Simulation summary

AlAsPSb [P3m1, No. 156] by GGA-PBEsol -> E_f -0.06 eV/atom
C5Si2TiW2 [R3m, No. 160] by vdW-DF2 -> E_f -0.03 eV/atom
Zr3Ta2Si3 [P63/mcm] by MACE-MPA-0 (machine-learned potential) -> E_f -0.78 eV/atom
TaMo3C4 [Cmmm] by PET-OMAD-S (machine-learned potential) -> E_f -0.11 eV/atom
HfS6SnZr [P3m1, No. 156] by PBE+D3(BJ) -> E_f -1.30 eV/atom
CuGa2InO4 [P-6m2, No. 187] by GGA-PBE -> E_f -1.34 eV/atom
Fe3Mn [C2/m, No. 12] by r2SCAN meta-GGA (remark: doubtful: it includes the strain energy of another functional's geometry) -> E_f 0.29 eV/atom
ordered Sn0.2Ge0.4Si0.4 [R3m, No. 160] by GGA-PBEsol -> E_f 0.10 eV/atom
N8WZr7 [P-3m1, No. 164] by RPBE (remark: doubtful: it includes the strain energy of another functional's geometry) -> E_f -1.03 eV/atom
AlBNSb [P3m1, No. 156] by PET-OMat-S (machine-learned potential) (remark: doubtful: it includes the strain energy of another functional's geometry) -> E_f 0.07 eV/atom
ordered Ta0.5Nb0.5Ge2 [P2, No. 3] by GGA-PBEsol -> E_f -0.40 eV/atom
Sc2InGaO6 [Cm] by GGA-PBE -> E_f -2.52 eV/atom
Al2Ga2Ni7 [P-6m2, No. 187] by GGA-PBE -> E_f -0.37 eV/atom
CaNi5 [P6/mmm, No. 191] by SevenNet-0 (machine-learned potential) -> E_f -0.12 eV/atom
BiSbTe4 [P-6m2, No. 187] by PBE+D3(BJ) -> E_f 0.04 eV/atom
ordered SnS0.5Se1.5 [P-3m1, No. 164] by GGA-PBE (remark: doubtful: it includes the strain energy of another functional's geometry) -> E_f -0.05 eV/atom